Calculated properties

HSE06+D3(BJ) gives VMoS2Se2 (R3m) (-2.4% biaxial strain in the (0001) plane, other dimensions held) a net magnetic moment μ of 0.17 μB/atom.
HSE predicts that MnTi3O8 (R-3m) has a net magnetic moment μ of 0.25 μB/atom.
GGA-PBEsol gives Co4IrTa (F-43m, cubic) (+1.5% biaxial strain in the (001) plane) a net magnetic moment μ of 0.89 μB/atom.
HLE16 gives VMnKF6 (P312, trigonal) (-2% biaxial strain in the (0001) plane) a net magnetic moment μ of 0.78 μB/atom.
GGA-PBEsol gives Cu4Ti3 (I4/mmm, tetragonal) a net magnetic moment μ of 0.05 μB/atom.
r²SCAN gives VTiTa2O8 (Cmmm, orthorhombic) a net magnetic moment μ of 0.25 μB/atom.
HSE12s predicts that FeSe (P6_3/mmc, hexagonal) (remark: not the ground state) has a net magnetic moment μ of 1.69 μB/atom.
GGA-PBEsol predicts that CaFe3O4 (Pm-3m) (spins 120° order) has a net magnetic moment μ of 0.00 μB/atom.